compound; symmetry; system; method; mean density of states in a window of roughly ±0.4 eV centred on E_F [states/eV per atom]
Nb6WPd; I4/mmm; Zr substituting for Nb (next to 12 Nb, 1 Pd and 1 W), 1 in 24; GGA-PBEsol; 0.844